Formula	Symmetry	System	Method	Remark	Result
(101) face of alpha-cristobalite SiO₂ carrying 4.9 hydroxyls per square nanometre as single silanols	-	Hf atom (in C10H10ClHf; bonded to Cl and 10 C, and to O of the surface) of the adsorbed product of the step O-H* + HfCp2Cl2 → O-Hf(C5H5)2Cl* + HCl, adsorbed at an areal density of 0.61/nm²	HSE06 ΔSCF on r2SCAN+rVV10 geometries	its lab check passed, but had no case like this; its calibration, in a metal, may not carry over; the product may have lower forms; less sure for a transition metal in a compound	Hf 4f7/2 binding energy (referenced to the vacuum level of the adsorbate-free surface, calibrated to one measured line) 22.23 eV
amorphous InGaZnO4	-	O atom (bonded to 1 In, 1 Ga and 2 Zn; 2.56 Å from the defect) at an O vacancy holding one H (charge -1; as H on metal; the missing O was bonded to 3 In and 1 Ga; nearest metals Ga at 2.0 Å, Ga at 2.2 Å, In at 2.3 Å, In at 2.3 Å and In at 2.9 Å)	DFT (r2SCAN)	not checked against measurements; a learned potential made the glass; metals trap two of the electrons, and in HSE06 such forms are almost never as stable as charge +1; includes a lasting rearrangement of the glass; without the cell's charged background, about 0.2 eV higher per unit of positive charge; with the core hole its sign may differ	O 1s binding energy shift in the initial-state approximation, relative to the O mean in the pristine film 0.01 eV; O 1s BE shift (initial state only, same atom, defective minus pristine) 0.22 eV
the reaction CH2* → CH* + H* on Si-terminated PtSi(011) (axes b < a < c)	-	-	harmonic transition-state theory on optB88-vdW//rev-vdW-DF2	the same calculation in rev-vdW-DF2 missed its lab check on barriers; the surface itself rearranges	log10 of the site-normalized backward rate constant in s⁻¹ at unit coverages, 300 °C 1.3
titanium nitride	Fm3̄m	solute Pd atoms, rich limits from the elemental reference phases or the onset of spontaneous vacancy formation, neglecting secondary compound phases	optB86b-vdW on r2SCAN geometries	not checked against measurements	activation energy for interstitial diffusion at equilibrium under Ti-rich conditions, referenced to the most stable site 6.76 eV; activation energy for interstitial diffusion at equilibrium under N-rich conditions, referenced to the most stable site 7.83 eV